crystal	space group	functional	remark	formation enthalpy [eV atom⁻¹]
Ga4AsPSb2	I-4, tetragonal	SCAN	doubtful: it includes the strain energy of another functional's geometry	-0.26
MoGaSb	I4mm	GGA-PBEsol	-	-0.09
NbSn2PtS8	P2/m, monoclinic	LDA+SOC	doubtful: it includes the strain energy of another functional's geometry	-0.59
BaSn2N2	R-3m, rhombohedral	SevenNet-l3i5+D3(BJ) (machine-learned potential)	-	-0.29
ZrVRu2	P4/mmm, tetragonal	MACE-MPA-0 (machine-learned potential)	-	-0.34
InGa4P3As2	I-4m2, tetragonal	mBEEF	-	-0.40
Hf3Cu	P4/mmm, tetragonal	DFT-LDA	-	-0.10
HfAl2Si	I-4m2, tetragonal	r²SCAN	-	-0.38